{"compound": "aqueous oxidation of the Si-Si bond of SiH2(NH2)-SiH3 (a cluster model of silicon-rich nitride) by peracetic acid", "system": "3 further explicit waters, etchant at 1 mol/L, multistep oxidation", "method": "LC-ωPBE-D3(BJ)/SMD//B3LYP-D4", "remark": "this method missed its lab check; no saddle was found, so a constrained structure stands in for it", "G(TS1) − G(separated reactants) for Si–O formation at 25 °C [kJ/mol]": 22.5}
{"compound": "B2H6 adsorbate on the clean (0001) surface of titanium", "system": "coverage 0.84 per nm², reacted: split into BH2 (on Ti), BH3 (on Ti) and H (on Ti), 3 B-H bonds opened", "method": "vdW-DF2", "shortest interfacial B-Ti bond, adsorbate B to substrate Ti [angstrom]": 2.24}
{"compound": "TaC", "space_group": "Fm-3m", "system": "free-standing 0.64 nm thick (111) film, 5 atomic layers, both faces Ta-terminated, 300 K, current along [10-1]", "method": "PBEsol + non-self-consistent spin-orbit coupling on rescaled r2SCAN geometries", "remark": "not checked against measurements", "ballistic conductance divided by width (G_b/W) [G₀/nm]": 7.50, "ballistic conductance per unit area [×10¹⁵ S/m²]": 0.906, "bulk-normalized ballistic conductance per area": 0.839, "σ/σ_bulk in the constant relaxation time approximation with τ = τ_bulk": 0.368}
{"compound": "Fe at the Cu/TiN coincidence phase boundary with (111) planes facing each other and Ti-terminated TiN", "system": "one solute atom per 0.66 nm², matched at 4:3 surface cells, rotated by 30°, TiN strained by -2.4% and -2.4%", "method": "r2SCAN", "remark": "not checked against measurements; an idealized interface, with no sites tried inside the TiN; the conductor would break within itself first", "ΔE_seg (free surface) for a solute moving from a bulk Cu substitutional site onto the Cu fracture surface, negative if bound [eV]": -0.01}